Simulation summary

* amorphous InGaZnO4 of low density (5.53 g/cm³), Zn atom (bonded to 3 O; to 4 O without the defect; 3.23 Å from the defect) at an O vacancy holding one H (charge -1; as H on metal; the missing O was bonded to 2 In and 1 Ga; nearest metals In at 1.4 Å, In at 2.1 Å, Ga at 2.7 Å, Ga at 3.2 Å and Zn at 3.2 Å): HSE06 on r2SCAN geometries (remark: such values missed their lab check; a learned potential made the glass; it may ionize in a larger cell; metals trap two of the electrons, and in HSE06 such forms are almost never as stable as charge +1) ⁶⁷Zn quadrupole coupling C_Q (eQV_zz/h) 50.8 MHz
* amorphous GaZnO_x (Ga/Zn = 1/2), Zn atom (bonded to 5 O; 3.07 Å from the defect) at interstitial H (charge -1; as a hydroxyl; nearest metals Zn at 2.4 Å, Ga at 2.5 Å, Zn at 2.5 Å, Zn at 2.5 Å and Ga at 3.0 Å): DFT (r2SCAN) (remark: such values missed their lab check; a learned potential made the glass; metals trap two of the electrons, and in HSE06 such forms are almost never as stable as charge +1) ⁶⁷Zn quadrupole coupling C_Q (eQV_zz/h) 10.5 MHz, η (EFG) 0.77
* amorphous oxide with a metal composition of In:Ga:Zn = 1:3:2, Zn atom (bonded to 4 O at 1.87 to 2.13 Å), quenched structure 3, no defects: HSE06 on r2SCAN geometries (remark: such values missed their lab check; a learned potential made the glass) ⁶⁷Zn quadrupole coupling C_Q (eQV_zz/h) 29.8 MHz
* amorphous Ga-Zn oxide (Ga:Zn = 1:5), Zn atom (neighbours O at 1.88, 1.99 and 2.03 Å; H at 1.63 Å; nearest metal Zn at 2.65 Å; 1.63 Å from the defect) at an O vacancy holding one H (charge +1; as H on metal; the missing O was bonded to 4 Zn; nearest metals Zn at 1.7 Å, Zn at 2.1 Å, Zn at 2.7 Å, Zn at 2.7 Å and Ga at 3.2 Å): LAK on r2SCAN geometries (remark: such values missed their lab check; a learned potential made the glass) ⁶⁷Zn quadrupole coupling C_Q (eQV_zz/h) -17.4 MHz, η (EFG) 0.09
* amorphous In-Ga-Zn oxide (In:Ga:Zn = 3:1:1), Zn atom (bonded to 4 O at 1.88 to 2.09 Å), defect-free, quenched sample 1: DFT (r2SCAN) (remark: such values missed their lab check; a learned potential made the glass) ⁶⁷Zn quadrupole coupling C_Q (eQV_zz/h) 21.2 MHz, η (EFG) 0.18
* amorphous InZnO_x (In/Zn = 1/3), Zn atom (bonded to 4 O; 3.85 Å from the defect) at interstitial H (charge -1; as a hydroxyl; nearest metals Zn at 2.3 Å, Zn at 2.3 Å, Zn at 2.4 Å, Zn at 2.5 Å and Zn at 2.7 Å): HSE06 on r2SCAN geometries (remark: such values missed their lab check; a learned potential made the glass; it may ionize in a larger cell; metals trap two of the electrons, and in HSE06 such forms are almost never as stable as charge +1; includes a lasting rearrangement of the glass) ⁶⁷Zn quadrupole coupling C_Q (eQV_zz/h) 18.6 MHz
* amorphous oxide with a metal composition of In:Ga:Zn = 1:1:4, Zn atom (bonded to 4 O; 2.51 Å from the defect) at interstitial H (charge +1; as a hydroxyl; nearest metals Ga at 2.5 Å, Zn at 2.5 Å, Zn at 2.6 Å, Zn at 2.7 Å and In at 2.8 Å): DFT (r2SCAN) (remark: such values missed their lab check; a learned potential made the glass) ⁶⁷Zn quadrupole coupling C_Q (eQV_zz/h) -18.2 MHz, η (EFG) 0.60
* amorphous In-Ga-Zn oxide (In:Ga:Zn = 3:1:2), Zn atom (bonded to 4 O; 2.86 Å from the defect) at an O vacancy (charge 0; the missing O was bonded to 1 In, 1 Ga and 2 Zn; nearest metals Ga at 1.7 Å, In at 1.9 Å, Zn at 2.4 Å, Zn at 2.9 Å and Zn at 2.9 Å): LAK on r2SCAN geometries (remark: such values missed their lab check; a learned potential made the glass; includes a lasting rearrangement of the glass) ⁶⁷Zn quadrupole coupling C_Q (eQV_zz/h) -18.6 MHz